Simulation summary

[HISS] interstitial O in amorphous InGaZnO4 of low density (5.53 g/cm³), at a site where it rests at charge 0 as a peroxide ion, with O bonded to Ga at 1.86 Å, and O bonded to Zn at 2.12 Å, Zn at 2.14 Å, In at 2.22 Å, Fermi level at the conduction band minimum, against ½O2 (remark: a learned potential made the glass; not checked against measurements, and a related check on crystals missed; a single hole may be bound too weakly; one site in one model): formation energy of the defect in the -1 charge state = 0.43 eV